Calculated properties

- Na2LiAlH6 [R-3]: HSE06 calculated E_gap 4.0 eV
- Rh2O3(II)-type Cr2O3: r2SCAN+U mean atoms-in-molecules (AIM) charge on Cr 1.86 e, mean atoms-in-molecules (AIM) charge on O -1.24 e